Calculated properties

- BaLaNiRuO6(100) slab in I-4, No. 82, 5.5 Å thin film: DFT-PBEsol mean density of states in a window of roughly ±0.2 eV centred on EF 0.313 states/eV per atom, spin polarization P close to the Fermi level 49.24 %, highest spin magnetic moment among all atomic sites 1.065 μ_B
- TiNb(110) slab in Pm-3m, No. 221, 4.6 Å thin film: DFT (r2SCAN) mean density of states in a window of roughly ±0.2 eV centred on EF 1.470 states/eV per atom
- SrMgIrO6 in P312, No. 149: rMS-RPBEl mean density of states in a window of roughly ±0.2 eV centred on EF 0.614 states/eV per atom
- Mn4Co3Ni(110) slab in P4/mmm, No. 123, 8.0 Å thin film: DFT (r2SCAN) mean density of states in a window of roughly ±0.2 eV centred on EF 0.513 states/eV per atom, highest spin magnetic moment among all atomic sites 3.832 μ_B
- L12 CoPt3: DFT (r2SCAN) (remark: doubtful) mean density of states in a window of roughly ±0.2 eV centred on EF 0.770 states/eV per atom, Fermi velocity averaged over the Fermi surface 4.235 10⁵ m/s, spin polarization P close to the Fermi level -12.76 %
- Ba3Au4Cu2 in C2/m, No. 12: optB88-vdW mean density of states in a window of roughly ±0.2 eV centred on EF 0.386 states/eV per atom
- Ni2Cu2Al3(11-20) slab in R3m, No. 160, 6.7 Å thin film: DFT (r2SCAN) mean density of states in a window of roughly ±0.2 eV centred on EF 0.640 states/eV per atom
- U2SbN2 in I4/mmm: PBEsol+SOC mean density of states in a window of roughly ±0.2 eV centred on EF 1.684 states/eV per atom, highest spin magnetic moment among all atomic sites 1.179 μ_B, maximum absolute local orbital moment 1.503 μ_B